Relaxed structures from a DFT study of these cases:
- C on O's site with added H near the interface of amorphous SiO2 on amorphous InGaZnO4
- C on O's site near the interface of amorphous SiO2 on amorphous InGaZnO4

They can include metastable forms and reference structures, such as a clean host or a free molecule. Learned potentials proposed many of the starting structures, and made any amorphous part.

A periodic cell (CGa20HIn20O149Si35Zn20, charge +3), relaxed in r2SCAN:
246
Lattice="11 0 0 0 11 0 0 0 26.3236" pbc="T T T"
O 6.789 4.524 0.002
Si 9.242 10.105 0.111
O 7.544 9.975 0.165
O 4.59 10.299 0.329
O 9.658 0.573 0.493
O 6.622 1.905 0.459
O 4.519 3.787 0.545
O 1.49 7.494 0.527
Zn 0.419 5.804 0.607
Zn 8.737 2.17 0.728
O 2.042 2.601 0.709
Ga 6.238 0.162 0.781
O 1.873 10.465 0.784
In 5.369 5.801 0.937
O 9.531 6.024 1.093
O 6.704 7.409 1.183
O 9.931 9.052 1.167
Zn 2.924 3.973 1.948
Ga 0.793 8.838 1.878
In 8.665 7.581 2.068
In 1.723 1.103 2.152
O 9.008 3.246 2.288
O 1.014 4.838 2.278
Zn 4.46 9.522 2.463
O 6.072 10.905 2.571
O 4.284 5.474 2.694
O 2.466 8.554 2.827
Ga 10.613 3.753 2.965
O 0.604 10.41 3.142
O 3.391 0.03 3.157
O 6.025 3.019 3.178
O 10.758 7.599 3.174
O 3.122 2.627 3.354
O 0.463 2.194 3.476
Zn 3.5 7.081 3.579
Zn 7.843 2.61 3.661
In 4.923 1.356 3.779
Ga 5.566 4.658 3.824
O 8.087 8.645 3.833
Zn 0.695 6.057 3.946
O 4.979 8.323 3.947
O 7.079 5.751 3.999
Ga 2.161 9.984 4.126
Zn 7.247 10.398 4.095
O 8.478 0.887 4.401
O 10.231 4.715 4.581
Zn 6.606 7.522 4.638
In 10.622 0.684 4.687
O 2.366 6.272 4.927
In 9.901 8.329 4.955
Ga 2.51 2.344 5.072
O 5.703 10.986 5.323
O 1.858 0.645 5.361
O 4.848 4.847 5.508
In 8.281 5.173 5.649
O 4.346 2.212 5.739
O 7.32 3.252 5.659
O 2.689 9.099 5.654
Zn 4.78 9.221 5.782
O 10.85 9.909 5.814
O 1.881 3.69 6.181
Ga 3.148 5.071 6.199
O 0.211 7.095 6.199
O 10.217 1.969 6.332
Zn 10.886 3.802 6.284
O 8.606 7.222 6.28
In 8.073 1.382 6.506
Ga 1.942 7.623 6.492
O 6.082 7.909 6.597
Ga 5.62 3.555 6.724
O 8.262 10.307 6.931
Ga 4.726 0.812 6.974
In 2.059 10.575 7.25
O 9.508 4.87 7.41
O 3.182 6.499 7.388
Ga 7.609 8.636 7.479
O 4.293 10.101 7.537
Zn 10.088 9.969 7.631
O 6.168 1.748 7.659
O 6.664 4.963 7.652
Ga 10.116 6.749 7.678
O 4.092 4.029 7.915
Zn 5.296 6.61 7.861
O 3.067 1.293 7.976
O 1.703 8.645 8.196
Zn 10.52 1.777 8.347
O 0.417 0.082 8.468
O 8.595 2.227 8.459
Ga 2.614 2.975 8.461
O 9.343 8.29 8.504
Ga 8.03 4.034 8.609
O 0.768 3.268 8.749
O 0.452 6.162 8.885
O 6.891 9.101 9.165
In 2.393 6.957 9.411
Ga 6.731 1.411 9.499
O 4.532 7.555 9.465
In 4.842 9.594 9.563
Ga 10.909 4.609 9.703
O 6.724 3.275 9.914
Zn 4.971 4.175 9.854
Zn 1.058 9.604 9.941
O 9.039 4.758 10.047
O 5.191 0.56 10.082
O 3.303 2.982 10.258
In 8.524 9.32 10.406
O 3.581 5.572 10.625
O 2.91 10.052 10.714
O 10.384 10.186 10.732
O 7.895 0.702 10.807
O 6.361 5.825 10.85
In 3.331 1.054 10.991
O 1.483 7.943 11.12
O 10.028 2.492 11.333
O 0.709 4.902 11.344
Ga 8.1 5.804 11.277
Ga 4.879 6.771 11.279
Ga 10.662 0.774 11.641
Zn 2.566 4.199 11.557
O 9.13 7.263 11.558
In 7.989 2.715 11.667
O 1.396 1.369 11.932
O 4.769 8.444 12.081
O 5.918 2.598 12.342
O 7.423 9.349 12.267
In 0.266 6.793 12.355
Zn 0.004 3.659 12.655
In 2.735 8.895 12.686
Zn 7.949 0.155 12.851
O 7.959 4.619 12.859
O 3.792 1.186 13.086
O 4.627 5.785 13.244
Zn 8.594 8.218 13.236
O 9.974 10.914 13.23
Ga 5.782 9.314 13.424
Si 5.314 1.596 13.529
O 2.479 4.191 13.463
O 10.218 5.394 13.549
O 2.206 6.885 13.494
O 6.097 0.162 13.606
O 10.467 8.305 13.649
O 8.339 1.889 13.694
In 5.954 4.288 13.759
O 1.407 10.167 13.848
In 1.891 1.486 13.996
Si 3.115 5.61 13.953
O 10.958 2.453 14.133
Si 10.835 9.825 14.085
Si 8.872 5.066 14.371
O 4.122 9.285 14.467
O 7.015 8.329 14.582
Si 9.476 2.284 14.782
O 5.386 2.608 14.789
O 7.395 5.78 14.853
O 8.976 3.757 15.282
O 3.423 5.598 15.556
O 10.241 9.881 15.605
Si 7.246 7.196 15.695
O 2.267 2.043 15.882
O 9.682 6.189 15.857
Si 4.034 9.707 16.047
O 9.61 1.378 16.108
C 9.043 7.134 16.335
O 5.381 10.542 16.338
O 2.738 10.562 16.482
Si 9.459 10.864 16.625
O 7.883 10.542 16.737
O 6.254 7.05 16.914
Si 3.536 5.008 17.044
O 4.044 8.428 17.03
Si 2.524 1.064 17.109
O 4.574 3.793 17.093
H 9.546 7.738 17.097
Si 6.493 0.122 17.339
O 6.378 1.738 17.404
O 2.015 4.628 17.563
Si 4.985 7.443 17.872
O 3.828 1.464 17.996
Si 5.056 2.511 17.953
O 4.11 6.108 18.098
O 10.114 10.597 18.072
O 1.293 1.072 18.165
O 0.521 6.84 18.173
Si 0.796 5.236 18.364
O 10.539 4.292 18.604
O 6.304 10.574 18.852
Si 0.022 0.565 18.989
O 5.614 8.072 19.229
O 10.059 1.803 19.413
O 5.423 3.036 19.446
Si 1.091 7.343 19.623
O 2.529 8.017 19.636
Si 10.254 3.307 19.902
Si 5.718 9.558 19.943
O 1.319 5.663 20.021
O 0.487 10.759 20.297
O 3.103 3.786 20.408
O 4.184 9.882 20.386
O 0.09 8.152 20.563
Si 4.705 3.734 20.692
O 0.602 3.356 20.809
O 9.02 3.876 20.765
O 5.183 5.269 20.888
Si 3.25 8.708 20.953
Si 1.788 4.38 21.071
Si 0.546 9.556 21.348
O 6.551 9.639 21.314
O 4.005 7.529 21.746
O 2.065 9.319 21.851
O 4.899 2.919 22.056
Si 5.001 6.31 22.113
Si 8.73 3.84 22.368
O 6.455 6.896 22.422
O 1.936 4.977 22.535
O 10.646 9.836 22.615
O 7.453 2.913 22.651
Si 6.591 10.262 22.836
O 5.916 0.729 22.923
O 8.858 7.976 22.888
O 8.488 5.335 22.977
Si 6.003 2.323 23.071
O 10.081 3.339 23.087
O 8.169 10.523 23.125
Si 7.825 6.795 23.24
O 4.379 5.497 23.39
Si 9.32 9.447 23.422
Si 2.874 5.093 23.879
O 5.93 9.278 23.916
O 5.632 2.808 24.567
Si 10.482 3.384 24.665
O 2.809 3.675 24.661
O 2.345 6.368 24.726
O 7.549 6.838 24.846
O 0.639 2.271 24.853
O 9.652 9.473 24.993
O 2.802 9.101 25.125
O 2.955 0.935 25.196
O 10.859 4.881 25.224
Si 2.155 2.369 25.426
O 9.053 3.155 25.428
Si 2.711 7.586 25.746
In 6.214 8.376 25.694
In 8.655 5.244 25.773
Si 3.038 10.484 25.974
Si 5.837 3.199 26.121
O 4.265 7.299 26.251

A periodic cell (CGa20HIn20O149Si35Zn20, charge +2, net moment 1 μB), relaxed in r2SCAN:
246
Lattice="11 0 0 0 11 0 0 0 26.3236" pbc="T T T"
Si 9.223 10.107 0.131
O 7.529 9.978 0.216
O 4.571 10.307 0.349
O 6.63 1.905 0.415
O 9.658 0.572 0.504
O 1.497 7.489 0.545
O 4.55 3.764 0.566
Zn 0.414 5.804 0.593
Zn 8.748 2.183 0.687
O 2.009 2.577 0.728
Ga 6.219 0.177 0.782
O 1.859 10.443 0.803
In 5.374 5.797 0.916
O 9.525 6.013 1.093
O 6.707 7.405 1.166
O 9.931 9.051 1.175
Zn 2.934 3.955 1.937
Ga 0.807 8.834 1.883
In 8.664 7.574 2.066
In 1.721 1.087 2.171
O 9.019 3.225 2.278
O 1.021 4.829 2.264
Zn 4.471 9.516 2.482
O 6.071 10.917 2.576
O 4.298 5.474 2.684
O 2.49 8.549 2.839
Ga 10.622 3.742 2.953
O 3.397 0.026 3.173
O 6.043 3.011 3.18
O 10.775 7.594 3.176
O 0.612 10.395 3.166
O 3.131 2.625 3.361
O 0.469 2.187 3.495
Zn 3.527 7.074 3.591
Zn 7.862 2.591 3.66
In 4.933 1.356 3.79
Ga 5.578 4.655 3.812
O 8.1 8.64 3.835
Zn 0.714 6.046 3.938
O 7.087 5.754 4.004
O 5.004 8.319 3.975
Ga 2.175 9.972 4.141
Zn 7.254 10.391 4.089
O 8.495 0.869 4.412
O 10.243 4.707 4.566
In 10.636 0.674 4.712
Zn 6.636 7.521 4.684
O 2.381 6.263 4.928
In 9.917 8.321 4.959
Ga 2.52 2.34 5.081
O 5.727 10.981 5.333
O 1.865 0.641 5.374
O 4.857 4.825 5.496
O 7.342 3.231 5.649
In 8.291 5.162 5.645
O 4.355 2.199 5.744
O 2.707 9.095 5.669
Zn 4.804 9.216 5.809
O 10.857 9.899 5.84
O 1.891 3.688 6.184
Ga 3.168 5.066 6.211
O 0.228 7.087 6.202
Zn 10.898 3.793 6.267
O 8.62 7.215 6.274
O 10.228 1.96 6.356
In 8.081 1.365 6.518
Ga 1.957 7.615 6.5
O 6.109 7.912 6.648
Ga 5.639 3.544 6.715
Ga 4.742 0.812 6.993
O 8.283 10.302 6.974
In 2.07 10.571 7.266
O 9.532 4.855 7.382
O 3.199 6.497 7.393
Ga 7.635 8.636 7.533
O 6.692 4.952 7.617
O 4.312 10.102 7.552
O 6.185 1.752 7.664
Ga 10.132 6.727 7.678
Zn 10.109 9.946 7.669
O 4.104 4.021 7.91
Zn 5.345 6.609 7.929
O 3.078 1.291 7.976
O 1.7 8.649 8.201
Zn 10.533 1.774 8.373
O 0.431 0.077 8.499
O 8.6 2.205 8.483
Ga 2.631 2.966 8.48
O 9.355 8.256 8.525
Ga 8.043 4.027 8.604
O 0.791 3.257 8.782
O 0.486 6.149 8.88
O 6.93 9.112 9.229
In 2.406 6.97 9.416
Ga 6.776 1.422 9.526
O 4.498 7.598 9.46
In 4.875 9.611 9.586
Ga 10.934 4.611 9.714
Zn 4.99 4.193 9.832
O 6.731 3.29 9.906
O 9.079 4.773 9.992
Zn 1.087 9.614 9.972
O 5.218 0.579 10.07
O 3.32 2.981 10.272
In 8.55 9.267 10.504
O 3.614 5.578 10.616
O 6.412 5.992 10.555
O 2.953 10.06 10.743
O 10.403 10.166 10.775
O 7.913 0.708 10.876
In 3.394 1.066 11.043
O 1.497 7.95 11.129
Ga 8.084 5.804 11.214
O 10.072 2.468 11.345
Ga 4.936 6.782 11.254
O 0.693 4.913 11.387
Zn 2.584 4.215 11.555
O 9.162 7.231 11.602
Ga 10.696 0.752 11.677
In 8.028 2.728 11.683
O 1.444 1.307 11.954
O 4.861 8.452 12.088
O 5.944 2.512 12.34
In 0.303 6.795 12.396
O 7.513 9.336 12.402
O 7.868 4.613 12.621
Zn 10.996 3.655 12.669
In 2.806 8.898 12.681
Zn 8.004 0.197 12.952
O 3.84 1.14 13.148
O 4.776 5.778 13.171
Zn 8.607 8.078 13.34
O 10.008 10.916 13.297
O 2.597 4.215 13.448
O 2.319 6.888 13.443
Ga 5.873 9.277 13.492
Si 5.362 1.584 13.576
O 6.165 0.155 13.686
In 6.126 4.263 13.707
O 10.499 8.272 13.701
O 8.416 1.996 13.803
O 10.353 5.393 13.774
Si 3.26 5.628 13.895
O 1.425 10.12 13.885
In 1.923 1.377 14.024
O 0.057 2.444 14.117
Si 10.848 9.794 14.147
O 4.183 9.274 14.46
O 7.111 8.201 14.71
Si 9.619 2.271 14.849
O 5.451 2.655 14.795
Si 9.392 5.172 15.013
O 7.844 5.745 15.023
O 3.588 5.658 15.486
O 9.319 3.707 15.583
O 10.249 9.836 15.669
O 2.229 1.908 15.923
Si 7.481 7.131 15.875
Si 4.08 9.675 16.047
O 9.802 1.318 16.123
O 5.355 10.614 16.325
O 10.052 6.096 16.384
O 2.736 10.434 16.51
C 9.176 7.228 16.674
O 7.856 10.702 16.669
Si 9.463 10.85 16.664
Si 3.354 5.092 16.975
O 6.342 6.873 16.959
O 4.2 8.375 16.976
O 4.151 3.711 17.136
Si 2.482 0.926 17.151
O 1.694 5.03 17.167
Si 6.458 0.206 17.331
O 6.237 1.813 17.441
H 9.629 7.891 17.392
Si 0.263 5.576 17.654
Si 5.054 7.353 17.859
Si 4.863 2.523 17.982
O 3.759 1.346 18.069
O 4.056 6.09 18.062
O 1.244 0.905 18.179
O 9.99 10.608 18.168
O 0.41 7.028 18.311
O 10.416 4.519 18.493
O 6.35 10.554 18.812
Si 10.912 0.643 19.018
O 10.033 1.996 19.198
O 5.661 8.034 19.209
O 5.268 3.136 19.424
O 2.462 8.054 19.64
Si 10.242 3.483 19.761
Si 1.007 7.375 19.781
Si 5.738 9.539 19.899
O 4.201 9.885 20.282
O 3.03 4.084 20.409
O 0.273 0.03 20.456
O 1.13 5.974 20.546
O 0.03 8.403 20.542
O 0.579 3.464 20.657
Si 4.609 3.876 20.683
O 9.006 3.974 20.686
O 5.223 5.365 20.896
Si 3.212 8.777 20.895
Si 1.662 4.558 21.103
O 6.536 9.643 21.296
Si 0.515 9.731 21.37
O 3.963 7.622 21.755
O 2.076 9.523 21.764
O 4.826 3.003 22.023
Si 4.95 6.392 22.117
Si 8.709 3.91 22.282
O 6.387 6.983 22.507
O 7.41 3.004 22.559
O 1.83 4.736 22.69
O 10.706 9.878 22.733
O 5.922 0.796 22.807
Si 6.6 10.324 22.794
O 8.462 5.398 22.914
O 8.831 8.038 22.855
Si 5.97 2.392 22.988
O 10.041 3.388 23.034
O 8.185 10.584 23.066
Si 7.811 6.85 23.22
O 4.298 5.531 23.35
Si 9.315 9.494 23.416
Si 2.838 5.052 23.908
O 5.956 9.405 23.946
O 5.634 2.818 24.52
Si 10.473 3.421 24.603
O 0.647 2.327 24.809
O 2.874 3.681 24.78
O 2.32 6.344 24.756
O 7.585 6.879 24.839
O 9.569 9.473 25.004
O 2.792 9.093 25.134
O 2.922 0.924 25.214
O 10.83 4.917 25.192
Si 2.144 2.371 25.441
O 9.057 3.167 25.392
In 8.658 5.263 25.745
Si 2.709 7.573 25.748
In 6.232 8.393 25.672
Si 3.022 10.474 25.987
Si 5.842 3.199 26.076
O 4.275 7.298 26.232
O 6.784 4.536 26.264

A periodic cell (CGa20HIn20O149Si35Zn20, charge +2, net moment 1 μB), relaxed in r2SCAN:
246
Lattice="11 0 0 0 11 0 0 0 26.3236" pbc="T T T"
O 7.552 10.007 0.232
Si 9.245 10.13 0.154
O 4.612 10.316 0.323
O 6.66 1.927 0.407
O 9.69 0.592 0.53
O 1.516 7.504 0.544
O 4.586 3.781 0.568
Zn 0.435 5.813 0.605
Zn 8.773 2.203 0.682
O 2.043 2.581 0.735
Ga 6.238 0.205 0.791
O 1.901 10.456 0.803
In 5.401 5.817 0.914
O 9.54 6.023 1.082
O 6.717 7.433 1.164
O 9.949 9.065 1.189
Zn 2.964 3.962 1.942
Ga 0.826 8.827 1.893
In 8.674 7.581 2.051
In 1.75 1.085 2.173
O 9.046 3.228 2.282
O 1.043 4.828 2.263
Zn 4.496 9.515 2.501
O 6.078 10.922 2.578
O 4.32 5.477 2.679
O 2.519 8.548 2.84
Ga 10.654 3.733 2.953
O 3.417 0.025 3.188
O 6.057 2.998 3.181
O 10.801 7.586 3.163
O 0.635 10.392 3.162
O 3.155 2.628 3.365
O 0.501 2.182 3.507
Zn 7.875 2.574 3.643
Zn 3.554 7.074 3.604
In 4.95 1.35 3.818
Ga 5.594 4.646 3.806
O 8.111 8.637 3.82
Zn 0.732 6.043 3.949
O 7.103 5.741 3.984
O 5.034 8.316 3.992
Ga 2.191 9.969 4.146
Zn 7.262 10.379 4.088
O 8.503 0.862 4.398
O 10.276 4.688 4.564
In 10.641 0.667 4.709
Zn 6.667 7.503 4.7
O 2.405 6.248 4.927
In 9.926 8.315 4.938
Ga 2.518 2.333 5.072
O 5.762 10.983 5.348
O 1.869 0.634 5.382
O 4.875 4.811 5.491
In 8.335 5.13 5.597
O 7.34 3.228 5.657
O 2.722 9.085 5.667
O 4.344 2.178 5.763
Zn 4.825 9.218 5.822
O 10.86 9.889 5.826
O 1.904 3.675 6.195
Ga 3.19 5.059 6.218
O 0.236 7.076 6.164
O 8.622 7.183 6.219
O 10.207 1.948 6.348
Zn 10.911 3.771 6.29
In 8.058 1.347 6.505
Ga 1.962 7.604 6.495
Ga 5.644 3.541 6.724
O 6.12 7.895 6.656
Ga 4.727 0.814 7.035
O 8.282 10.289 6.958
In 2.076 10.554 7.265
O 9.527 4.835 7.36
O 3.221 6.503 7.386
Ga 7.631 8.631 7.531
Ga 10.127 6.707 7.634
O 4.317 10.095 7.563
O 6.173 1.761 7.681
O 6.659 4.916 7.692
Zn 10.105 9.926 7.653
O 4.086 4.019 7.89
Zn 5.343 6.608 7.948
O 3.063 1.277 8.025
O 1.694 8.634 8.182
Zn 10.505 1.746 8.359
Ga 2.602 2.982 8.436
O 0.424 0.064 8.474
O 8.571 2.173 8.488
O 9.34 8.226 8.486
Ga 8.031 3.992 8.627
O 0.754 3.241 8.73
O 0.508 6.147 8.812
O 6.928 9.112 9.221
In 2.427 6.965 9.409
Ga 6.775 1.392 9.535
O 4.524 7.577 9.486
In 4.876 9.59 9.622
Ga 10.941 4.625 9.657
Zn 4.989 4.178 9.832
O 9.085 4.809 9.94
Zn 1.036 9.586 9.941
O 6.728 3.256 9.991
O 5.187 0.578 10.063
O 3.291 2.993 10.235
In 8.526 9.226 10.511
O 3.625 5.557 10.586
O 6.421 5.944 10.673
O 2.893 10.046 10.691
O 10.351 10.177 10.708
O 7.851 0.657 10.915
In 3.265 1.055 10.901
O 1.485 7.947 11.1
Ga 8.13 5.817 11.168
O 0.737 4.892 11.299
Ga 4.919 6.725 11.349
O 9.905 2.478 11.357
Ga 10.575 0.771 11.624
Zn 2.611 4.216 11.557
O 9.2 7.244 11.551
In 7.855 2.666 11.821
O 1.317 1.389 11.892
O 4.811 8.455 12.083
In 0.309 6.796 12.36
O 7.474 9.205 12.411
O 5.839 2.609 12.556
Zn 0.054 3.588 12.558
O 8.094 4.646 12.702
In 2.774 8.95 12.669
Zn 7.95 0.078 12.955
O 3.705 1 12.984
O 4.661 5.817 13.151
O 9.958 10.875 13.228
Zn 8.617 8.025 13.348
O 6.069 0.091 13.546
Si 5.178 1.456 13.55
O 2.534 4.262 13.455
O 2.229 6.963 13.469
Ga 5.823 9.233 13.51
O 10.43 5.37 13.621
O 8.315 1.844 13.811
O 10.486 8.273 13.751
Si 3.171 5.701 13.878
O 1.382 10.155 13.865
In 1.846 1.382 13.973
O 10.954 2.468 14.102
Si 8.945 5.02 14.076
Si 10.809 9.816 14.131
In 5.702 4.114 14.26
O 4.129 9.281 14.471
O 8.069 6.293 14.624
Si 9.495 2.344 14.803
O 4.978 2.268 14.918
O 7.044 8.527 14.913
O 8.965 3.863 15.186
O 3.544 5.706 15.473
O 10.217 9.97 15.659
Si 7.545 7.308 15.811
O 2.093 1.809 15.906
Si 4.108 9.684 16.056
O 9.704 1.514 16.168
O 5.337 10.686 16.303
O 10.005 6.255 16.592
O 2.753 10.37 16.601
O 7.844 10.799 16.646
Si 9.437 0.002 16.655
C 9.257 7.252 16.799
O 4.386 8.37 16.934
Si 3.374 5.173 16.984
O 6.536 6.818 16.962
O 4.128 3.762 17.093
Si 2.462 0.893 17.151
O 1.728 5.164 17.244
Si 6.441 0.277 17.302
O 6.231 1.885 17.429
H 9.554 7.924 17.614
Si 0.301 5.689 17.751
Si 5.217 7.355 17.837
Si 4.838 2.571 17.948
O 3.743 1.395 18.026
O 4.184 6.121 18.041
O 1.27 0.888 18.239
O 9.964 10.707 18.153
O 0.441 7.132 18.422
O 10.452 4.591 18.529
O 6.364 10.613 18.784
Si 10.909 0.688 19.041
O 10.057 2.06 19.207
O 5.804 8.06 19.183
O 5.246 3.201 19.386
O 2.52 8.064 19.72
Si 10.268 3.538 19.784
Si 1.056 7.426 19.889
Si 5.818 9.571 19.876
O 4.279 9.89 20.27
O 3.042 4.13 20.413
O 0.227 0.07 20.49
O 1.137 6.004 20.616
O 0.602 3.492 20.682
Si 4.624 3.924 20.671
O 9.035 4.041 20.706
O 0.091 8.453 20.654
O 5.225 5.417 20.897
Si 3.278 8.833 20.94
Si 1.685 4.58 21.137
O 6.621 9.685 21.271
Si 0.569 9.812 21.427
O 4.016 7.688 21.825
O 2.15 9.645 21.765
O 4.866 3.037 21.999
Si 4.989 6.429 22.14
Si 8.747 3.958 22.304
O 6.444 6.997 22.499
O 7.439 3.065 22.57
O 1.873 4.732 22.72
O 5.979 0.831 22.776
O 10.785 9.936 22.808
Si 6.667 10.363 22.774
O 8.883 8.086 22.862
Si 6.003 2.426 22.975
O 10.077 3.412 23.038
O 8.523 5.442 22.96
O 8.251 10.633 23.056
Si 7.86 6.901 23.235
O 4.342 5.554 23.366
Si 9.368 9.539 23.437
Si 2.884 5.067 23.93
O 6.026 9.436 23.921
O 5.652 2.83 24.509
Si 10.511 3.44 24.609
O 0.686 2.346 24.81
O 2.919 3.697 24.801
O 2.352 6.36 24.762
O 7.617 6.933 24.849
O 9.585 9.499 25.026
O 2.816 9.107 25.128
O 2.956 0.938 25.208
O 10.866 4.934 25.196
Si 2.181 2.384 25.447
O 9.092 3.184 25.39
In 8.685 5.287 25.721
In 6.245 8.439 25.674
Si 2.732 7.591 25.753
Si 3.055 10.488 25.98
Si 5.869 3.219 26.064
O 6.807 4.562 26.235
O 4.298 7.321 26.235

A periodic cell (CGa20HIn20O149Si35Zn20, charge +1), relaxed in r2SCAN:
246
Lattice="11 0 0 0 11 0 0 0 26.3236" pbc="T T T"
O 4.79 10.303 0.017
Si 9.343 10.086 0.101
O 7.65 9.988 0.159
O 9.811 0.543 0.479
O 6.758 1.909 0.463
O 1.542 7.493 0.517
Zn 8.872 2.137 0.611
O 4.659 3.754 0.572
Zn 0.458 5.785 0.589
Ga 6.31 0.165 0.721
O 2.147 2.521 0.689
O 2.134 10.447 0.775
In 5.431 5.815 0.927
O 9.547 6.019 0.995
O 6.653 7.497 1.166
O 10.009 9.016 1.153
Zn 3.012 3.892 1.92
In 8.643 7.571 1.916
Ga 0.893 8.701 1.909
In 1.88 1.005 2.142
O 9.09 3.193 2.203
O 1.082 4.747 2.205
O 6.06 10.787 2.477
O 4.309 5.412 2.668
Zn 4.605 9.374 2.65
O 2.667 8.451 2.831
Ga 10.722 3.617 2.875
O 10.93 7.472 3.099
O 0.716 10.263 3.107
O 6.039 2.872 3.171
O 3.18 2.53 3.347
O 3.498 10.921 3.263
O 0.531 2.049 3.405
Zn 7.875 2.454 3.462
Zn 3.652 6.992 3.712
O 8.18 8.57 3.695
Ga 5.543 4.521 3.792
In 5.009 1.226 3.909
O 7.016 5.629 3.899
Zn 0.797 5.917 3.927
Zn 7.359 10.284 3.9
Ga 2.239 9.861 4.131
O 5.137 8.216 4.177
O 8.55 0.807 4.255
O 10.353 4.534 4.492
In 10.64 0.584 4.648
Zn 6.835 7.408 4.825
In 9.972 8.189 4.82
Ga 2.48 2.234 5.037
O 2.428 6.163 4.957
O 1.783 0.543 5.348
In 8.399 4.932 5.34
O 6.069 10.922 5.259
O 4.762 4.607 5.464
O 7.263 3.147 5.643
O 2.703 9.021 5.682
O 4.224 1.959 5.8
O 10.734 9.812 5.795
O 8.612 6.951 5.852
Zn 4.984 9.297 5.892
O 1.818 3.582 6.125
O 0.238 6.996 6.11
O 10.132 1.806 6.319
Zn 10.854 3.611 6.308
Ga 3.123 4.926 6.277
In 7.912 1.222 6.381
Ga 1.968 7.513 6.477
Ga 5.605 3.49 6.731
O 6.169 7.9 6.815
O 9.434 4.74 7.238
O 8.178 10.34 7.229
In 1.891 10.455 7.207
Ga 4.425 0.913 7.358
O 3.225 6.415 7.404
Ga 10.034 6.571 7.482
O 6.022 1.759 7.634
Zn 10.009 9.764 7.627
O 4.277 10.108 7.566
O 6.491 4.903 7.694
Ga 7.5 8.713 7.802
O 3.915 3.858 7.932
Zn 5.302 6.579 8.009
O 2.746 1.196 8.095
O 1.647 8.571 8.159
O 9.211 8.043 8.284
Zn 10.322 1.613 8.359
O 8.438 2.174 8.379
Ga 7.931 3.986 8.525
O 0.268 10.921 8.516
Ga 2.411 2.909 8.571
O 0.571 3.165 8.744
O 0.467 6.055 8.7
Ga 6.619 1.451 9.42
In 2.343 6.917 9.374
O 4.419 7.583 9.536
O 6.821 9.103 9.479
Ga 10.847 4.622 9.636
In 4.729 9.61 9.689
O 9.006 4.824 9.806
O 4.959 0.665 9.947
O 6.619 3.279 9.892
Zn 4.85 4.099 9.893
Zn 0.922 9.609 10.001
O 3.031 2.932 10.371
O 3.532 5.507 10.598
O 7.676 0.669 10.699
O 6.36 5.992 10.757
In 8.302 9.651 10.804
O 2.807 10.078 10.853
O 10.297 10.187 10.947
O 1.413 7.91 11.023
Ga 8.104 5.757 11.123
In 3.213 1.064 11.233
O 0.463 4.927 11.363
Ga 4.822 6.723 11.37
O 9.908 2.307 11.503
Zn 2.328 4.311 11.555
O 9.121 7.266 11.562
In 7.845 2.476 11.744
Ga 10.581 0.675 12.011
O 4.699 8.448 12.153
O 5.845 2.694 12.335
O 1.319 1.057 12.413
In 0.202 6.943 12.374
O 8.129 4.455 12.466
Zn 10.268 3.949 12.626
O 7.34 9.375 12.634
In 2.639 8.835 12.713
O 4.629 5.662 13.134
Zn 8.045 7.663 13.121
O 3.702 1.489 13.251
O 2.273 6.784 13.373
O 2.454 4.168 13.481
Ga 5.633 9.417 13.534
O 9.702 10.735 13.509
Si 5.254 1.833 13.608
O 0.676 8.951 13.603
O 5.963 0.34 13.663
In 6.334 4.458 13.73
O 10.248 5.722 13.717
Si 3.188 5.566 13.94
Zn 7.842 0.143 14.029
O 8.268 2.093 14.043
In 1.84 2.223 14.109
O 10.803 2.895 14.199
O 7.068 6.35 14.258
Si 10.41 9.547 14.385
O 9.384 8.232 14.546
O 3.879 9.512 14.451
O 5.484 2.894 14.799
Si 9.408 2.724 15.018
O 6.534 8.738 15.033
Si 9.81 5.641 15.269
O 8.928 4.253 15.462
O 3.443 5.587 15.545
Si 7.127 7.348 15.57
C 9.018 7.35 15.719
O 10.475 10.189 15.872
O 2.156 2.095 16.062
O 0.151 5.47 16.144
Si 4.01 9.822 16.066
O 9.715 1.749 16.288
O 5.274 10.819 16.275
O 7.904 10.923 16.371
H 9.47 7.777 16.615
O 2.694 10.567 16.633
Si 9.502 0.201 16.707
O 6.39 6.838 16.902
O 4.303 8.507 16.946
Si 3.539 5.067 17.085
Si 6.499 0.259 17.207
Si 2.45 1.074 17.244
O 4.539 3.824 17.159
O 6.343 1.842 17.467
O 2.074 4.723 17.693
Si 0.61 5.4 17.674
Si 5.156 7.434 17.798
Si 4.997 2.563 18.038
O 3.773 1.505 18.098
O 4.163 6.201 18.062
O 0.666 6.937 18.213
O 9.823 10.901 18.244
O 1.207 1.026 18.281
O 10.526 4.578 18.548
O 6.54 10.496 18.629
Si 10.869 0.784 19.132
O 5.803 8.063 19.156
O 10.015 2.124 19.414
O 5.405 3.069 19.52
O 2.653 8.143 19.528
Si 1.229 7.385 19.653
Si 10.296 3.641 19.846
Si 5.923 9.569 19.802
O 4.402 9.954 20.22
O 0.22 8.406 20.403
O 0.237 0.042 20.502
O 3.124 3.946 20.465
O 1.442 6.053 20.528
O 0.635 3.583 20.728
Si 4.703 3.832 20.739
O 9.079 4.208 20.767
Si 3.378 8.851 20.799
O 5.239 5.356 20.881
Si 1.804 4.597 21.103
O 6.758 9.718 21.172
Si 0.639 9.706 21.299
O 2.225 9.614 21.633
O 4.102 7.696 21.693
O 4.944 3.015 22.109
Si 5.03 6.426 22.073
Si 8.804 3.974 22.344
O 6.514 6.94 22.404
O 7.532 3.022 22.565
O 1.943 4.771 22.693
O 10.89 9.714 22.707
Si 6.799 10.325 22.704
O 6.109 0.792 22.794
O 8.932 7.997 22.873
Si 6.114 2.382 23.019
O 10.155 3.417 23.021
O 8.387 10.572 22.993
O 8.52 5.387 23.151
Si 7.847 6.886 23.27
O 4.389 5.617 23.35
Si 9.473 9.45 23.39
O 6.158 9.337 23.79
Si 2.944 5.081 23.906
O 5.792 2.78 24.559
Si 10.59 3.422 24.588
O 0.768 2.336 24.778
O 3.001 3.7 24.767
O 2.374 6.344 24.755
O 7.556 6.951 24.871
O 9.72 9.468 24.976
O 3.03 0.931 25.096
O 2.857 9.082 25.06
O 10.929 4.91 25.185
O 9.161 3.149 25.346
Si 2.271 2.37 25.396
In 8.719 5.26 25.625
In 6.186 8.482 25.637
Si 2.759 7.585 25.724
Si 3.18 10.482 25.864
Si 5.966 3.199 26.11
O 4.311 7.301 26.218
O 6.883 4.552 26.29
